First-principles data

We ran PET-OMAD-S (machine-learned potential) on Tl3Pd2Y (#191) and found that its minimum optical phonon frequency ω_min at the Γ point (imaginary modes negative) is -53.84 cm-1. We ran PET-MAD-S 1.6 (machine-learned potential) on Mg4S2SeTe (I-42m) and found that its minimum optical phonon frequency ω_min at the Γ point (imaginary modes negative) is 95.74 cm-1. We ran MACE-MPA-0 (machine-learned potential) on CoNbW6Ta2 (#38) and found that its minimum optical phonon frequency ω_min at the Γ point (imaginary modes negative) is 61.57 cm-1. When Na2AlGaS4 (C2) is calculated with PBEsol, the minimum optical phonon frequency ω_min at the Γ point (imaginary modes negative) is 92.16 cm-1. We ran PET-OMat-S (machine-learned potential) on Zn2Ru2LaC (#123) and found that its minimum optical phonon frequency ω_min at the Γ point (imaginary modes negative) is 96.63 cm-1. When Al2CaTe4 (#111) is calculated with PET-OMAD-S (machine-learned potential), the minimum optical phonon frequency ω_min at the Γ point (imaginary modes negative) is 49.54 cm-1. When half-Heusler BiNiY is calculated with PBEsol, the minimum optical phonon frequency ω_min at the Γ point (imaginary modes negative) is 152.5 cm-1. When Ni7Ta (#225) is calculated with PBEsol, the minimum optical phonon frequency ω_min at the Γ point (imaginary modes negative) is 102.2 cm-1.